With HSE06, we obtain for the (Zr$_{\mathrm{Hf}}$ + Ta$_{\mathrm{Hf}}$) complex in monoclinic HfO$_2$ (charge 0, spin 1/2, about C1 symmetry, nucleus: O with 1 Ta at 2.01 Å and 2 Hf at 2.08 to 2.13 Å, 2.01 Å from the atom with the most spin) an a$_{iso}$(¹⁷O) of 4.53 MHz, a ¹⁷O anisotropic HFCC A$_{aniso}$ (A∥ = A$_{iso}$ + 2A_aniso) of -2.98 MHz, a ¹⁷O C$_Q$ of -1.51 MHz, a η$_Q$ of 0.77, a Voronoi spin population of the atom of 0.028 electrons and an integrated s spin density inside the atomic PAW sphere of -0.001 electrons.